Formula; Theory; Remark; Step-down hop rate per path at 25 °C [s⁻¹]; Step-down hop rate per path at 100 °C [s⁻¹]; Step-down hop rate per path at 250 °C [s⁻¹]; Step-down hop rate per path at 400 °C [s⁻¹]
a single Cu adatom at a close-packed step of Cu(100); transition-state theory on RPBE with r²SCAN+rVV10's prefactor; the same calculation in r2SCAN+rVV10 missed its lab check on barriers; 11; 2300; 1e+06; 3e+07
isolated ruthenium adatom at an A step on Ru(0001); transition-state theory on PBEsol; the same calculation in r2SCAN+rVV10 missed its lab check on barriers; 1.7e-06; 0.0080; 120; 26000